{"formula": "tin tetrafluoride(001) surface", "sg": "I4/mmm", "xc": "r²SCAN+rVV10", "surface formation energy [J m-2]": 0.3}
{"formula": "VSiO3(10-11) surface", "sg": "R-3", "xc": "r²SCAN+U", "surface formation energy [J m-2]": 1.7}
{"formula": "Ni2GeSi", "sg": "Pmn21", "case": "(001) surface, no spin", "xc": "DFT-LDA", "surface formation energy [J m-2]": 1.9}
{"formula": "praseodymium rhodium telluride (Pr3RhTe4)", "sg": "Cc", "case": "(021) surface plane", "xc": "r²SCAN+rVV10", "remark": "may be polar", "surface formation energy [J m-2]": 0.9}
{"formula": "ZrNbN2", "sg": "P4/nmm", "case": "(110) surface", "xc": "r2SCAN meta-GGA", "surface formation energy [J m-2]": 1.4}
{"formula": "strontium zirconium nitride (SrZr2N3)", "sg": "P-3m1", "case": "(01-13) surface plane", "xc": "DFT (PBEsol)", "surface formation energy [J m-2]": 1.3}
{"formula": "Cu13O7", "sg": "P2/c", "case": "(100) surface", "xc": "r²SCAN+U+rVV10", "surface formation energy [J m-2]": 1.0}
{"formula": "beryllium cadmium tin arsenide (BeCdSn2As4)", "sg": "I-42m", "case": "(112) surface plane", "xc": "r²SCAN+rVV10", "remark": "may be polar", "surface formation energy [J m-2]": 0.9}